According to HISS, a Cr2O6Re(001) slab (P42/mnm) (t_film = 9.0 Å) has a conduction band minimum below the vacuum level of 3.5 eV.